DFT results

HSE06 on r2SCAN geometries run on amorphous mixed oxide of indium, gallium and zinc in the atomic proportions 2:3:1, O atom (bonded to 1 In, 1 Ga and 1 Zn; 2.88 Å from the defect) at an O vacancy holding one H (charge -1; as H on metal; the missing O was bonded to 1 In, 2 Ga and 1 Zn; nearest metals Ga at 1.6 Å, Ga at 1.8 Å, Zn at 2.5 Å, In at 2.8 Å and Ga at 3.3 Å) (remark: such values missed their lab check; a learned potential made the glass; metals trap two of the electrons, and in HSE06 such forms are almost never as stable as charge +1) finished: ¹⁷O C_Q = -5.48 MHz
r2SCAN run on amorphous In-Zn oxide (In:Zn = 1:1), O atom (bonded to 3 In; 2.94 Å from the defect) at an O vacancy holding one H (charge +1; as H on metal; the missing O was bonded to 2 In and 2 Zn; nearest metals Zn at 1.9 Å, In at 2.1 Å, In at 2.2 Å, Zn at 2.3 Å and Zn at 3.0 Å) (remark: such values missed their lab check; a learned potential made the glass) finished: ¹⁷O C_Q = 2.37 MHz, quadrupolar asymmetry parameter η_Q = 0.24
LAK on r2SCAN geometries run on amorphous mixed oxide of indium, gallium and zinc in the atomic proportions 3:2:1, O atom (bonded to 1 In and 2 Ga at 1.87 to 2.10 Å), quenched sample no. 8, free of defects (remark: such values missed their lab check; a learned potential made the glass) finished: ¹⁷O C_Q = 5.73 MHz
LAK on r2SCAN geometries run on amorphous ternary oxide containing gallium and zinc in a mole ratio of 5 to 1, O atom (bonded to 3 Ga at 1.86 to 1.96 Å) (the 2nd highest in coupling of 3 such), quenched sample no. 8, free of defects (remark: such values missed their lab check; a learned potential made the glass) finished: ¹⁷O C_Q = 5.54 MHz
HSE06 on r2SCAN geometries run on amorphous ternary oxide containing indium and gallium in a mole ratio of 1 to 2, O atom (bonded to 1 In and 2 Ga; 3.96 Å from the defect) at an O vacancy holding one H (charge +1; as H on metal; the missing O was bonded to 2 In and 2 Ga; nearest metals Ga at 1.9 Å, In at 2.1 Å, In at 2.3 Å, Ga at 2.5 Å and Ga at 3.7 Å) (remark: such values missed their lab check; a learned potential made the glass; the structure isn't a minimum in HSE06) finished: ¹⁷O C_Q = 4.27 MHz
r2SCAN with semicore states run on amorphous mixed oxide of indium, gallium and zinc in the atomic proportions 5:1:3, O atom (bonded to 1 In and 3 Zn at 2.01 to 2.10 Å), quenched sample no. 6, free of defects (remark: such values missed their lab check; a learned potential made the glass) finished: ¹⁷O C_Q = 3.78 MHz
LAK on r2SCAN geometries run on amorphous ternary oxide containing gallium and zinc in a mole ratio of 1 to 5, O atom (bonded to 2 Ga and 1 Zn at 1.82 to 1.98 Å), quenched sample no. 3, free of defects (remark: such values missed their lab check; a learned potential made the glass) finished: ¹⁷O C_Q = 4.24 MHz
HSE06 on r2SCAN geometries run on amorphous ternary oxide containing gallium and zinc in a mole ratio of 2 to 1, O atom (of a hydroxyl; neighbours Ga at 1.87 Å (which has 4 O), Ga at 1.96 Å (3 O); H at 0.969 Å; 0.97 Å from the defect) at an O vacancy holding two H (charge +2; as one H on metal and a hydroxyl; the missing O was bonded to 2 Ga and 1 Zn; nearest metals Ga at 1.8 Å, Ga at 1.9 Å, Zn at 3.2 Å, Ga at 3.4 Å and Ga at 3.5 Å) (remark: such values missed their lab check; a learned potential made the glass; the sign means little, as η is near 1) finished: ¹⁷O C_Q = 7.94 MHz, quadrupolar asymmetry parameter η_Q = 0.78
LAK on r2SCAN geometries run on amorphous mixed oxide of indium, gallium and zinc in the atomic proportions 1:2:1, O atom (bonded to 1 In, 1 Ga and 1 Zn; 3.10 Å from the defect) at an O vacancy holding two H (charge 0; as two H on metals; the missing O was bonded to 2 Ga and 1 Zn; nearest metals Ga at 1.7 Å, Zn at 2.6 Å, Ga at 2.6 Å, Ga at 3.1 Å and Ga at 3.1 Å) (remark: such values missed their lab check; a learned potential made the glass; includes a lasting rearrangement of the glass) finished: ¹⁷O C_Q = 5.23 MHz
r2SCAN run on amorphous In-Ga-Zn oxide (In:Ga:Zn = 3:1:1), O atom (bonded to 1 In, 1 Ga and 1 Zn; 3.27 Å from the defect) at interstitial H (charge -1; as a hydroxyl; nearest metals In at 2.7 Å, In at 2.7 Å, In at 2.7 Å, In at 2.8 Å and Ga at 3.1 Å) (remark: such values missed their lab check; a learned potential made the glass; metals trap two of the electrons, and in HSE06 such forms are almost never as stable as charge +1; includes a lasting rearrangement of the glass) finished: ¹⁷O C_Q = 5.24 MHz, quadrupolar asymmetry parameter η_Q = 0.74
r2SCAN run on amorphous mixed oxide of indium, gallium and zinc in the atomic proportions 1:4:1, O atom (bonded to 1 In, 2 Ga and 1 Zn; 3.37 Å from the defect) at interstitial H (charge -1; as a hydroxyl; nearest metals Ga at 2.4 Å, In at 2.7 Å, Ga at 3.0 Å, Ga at 3.3 Å and Ga at 3.4 Å) (remark: such values missed their lab check; a learned potential made the glass; metals trap two of the electrons, and in HSE06 such forms are almost never as stable as charge +1; includes a lasting rearrangement of the glass; the sign means little, as η is near 1) finished: ¹⁷O C_Q = 2.15 MHz, quadrupolar asymmetry parameter η_Q = 0.92
HSE06 on r2SCAN geometries run on amorphous Ga-Zn oxide (Ga:Zn = 1:1), O atom (bonded to 2 Ga and 1 Zn; 3.00 Å from the defect) at an O vacancy (charge 0; the missing O was bonded to 2 Ga and 1 Zn; nearest metals Ga at 1.6 Å, Zn at 1.7 Å, Ga at 2.8 Å, Zn at 3.0 Å and Ga at 3.2 Å) (remark: such values missed their lab check; a learned potential made the glass) finished: ¹⁷O C_Q = 5.22 MHz